{"formula": "ordered Hf₀.₇₅Zr₀.₂₅Fe", "sg": "P4/mmm", "case": "(110) surface plane, 4.4 Å film", "xc": "hybrid DFT (HSE06)", "magnetic moment [μB/atom]": 0.63}
{"formula": "MoKCs₂BrCl₅", "sg": "I4mm", "xc": "DFT (r2SCAN)", "calculated band gap Eg [eV]": 2.43}
{"formula": "TaCs₃O₄", "sg": "I4̄2m", "xc": "MACE-MPA-0 (machine-learned potential)", "formation energy from the elements [eV/atom]": -2.34}
{"formula": "SnGe5SSe5", "sg": "Pm", "xc": "DFT (r2SCAN)", "unit cell dimension a [angstrom]": 6.824, "lattice constant b [angstrom]": 3.934, "mass per unit volume [g/cc]": 5.232, "avg. NN distance rNN [angstrom]": 2.611, "average distance d_avg from Sn to the 6 nearest atoms [angstrom]": 2.998}
{"formula": "rhombohedral germanium monotelluride", "case": "Zn_Ge, 1 in 16", "xc": "BEEF-vdW", "remark": "doubtful: it includes the strain energy of another functional's geometry", "substitution energy [eV]": -0.26}
{"formula": "PdTl₂ClBr₃", "sg": "Amm2", "case": "(010) surface plane, 20.2 Å film", "xc": "optB88-vdW", "remark": "doubtful: it includes the strain energy of another functional's geometry", "specific surface energy [J/m2]": 0.30}
{"formula": "GaIn₆As₇", "sg": "I4̄m2", "case": "neutral V_As (site 2 of 4), 28-atom cell", "xc": "DFT (r2SCAN)", "average displacement of first-nearest-neighbor atoms away from the defect site [angstrom]": -0.128, "largest atomic shift in the host crystal [angstrom]": 0.754}
{"formula": "BiSc₆Se₃", "sg": "P2₁/m", "xc": "BEEF-vdW", "electronic density of states near the Fermi level (within about 0.4 eV) [states/eV per atom]": 0.720}
{"formula": "Zn₂Au₄YMg", "sg": "R3̄m", "case": "(112̄0) surface plane, 4.5 Å film", "xc": "DFT (r2SCAN)", "workfunction [eV]": 4.07}
{"formula": "skippenite (Bi₂Se₂Te)", "sg": "R3̄m", "xc": "rVV10", "unit cell dimension a [angstrom]": 4.326, "cell length c [angstrom]": 29.69, "experimental value": "a = 4.183, c = 29.12 Å (skippenite)"}
{"formula": "ZrMgK₂SeS₃", "sg": "Pm", "xc": "PET-MAD-S 1.6 (machine-learned potential)", "K0 [GPa]": 48}
{"formula": "V5Sb4", "sg": "I4/m", "case": "Mo substituting for V (12-fold site), 1 in 15", "xc": "r2SCAN+SOC", "electronic density of states near the Fermi level (within about 0.4 eV) [states/eV per atom]": 0.676}